DFT results

amorphous indium gallium zinc oxide with an atomic ratio of In:Ga:Zn = 1:3:2, Zn atom (neighbours O at 1.88, 1.92 and 1.93 Å; nearest metal Zn at 2.80 Å; 2.32 Å from the defect) at an O vacancy with one H 4.2 Å away (charge 0; as H on metal; the missing O was bonded to 2 In and 1 Ga; the metals nearest to the vacant site are Ga at 1.9 Å, Zn at 1.9 Å, Zn at 2.3 Å, In at 3.1 Å and Ga at 3.8 Å); LAK on r2SCAN geometries (remark: not checked against measurements; a learned potential made the glass; the isotropic part lacks core polarization; this form is never the stable one in HSE06); isotropic ⁶⁷Zn hyperfine coupling 8.0 MHz; principal ⁶⁷Zn hyperfine value (smallest in size) 4.7 MHz; principal ⁶⁷Zn hyperfine value (middle in size) 6.7 MHz; principal ⁶⁷Zn hyperfine value (largest in size) 12.5 MHz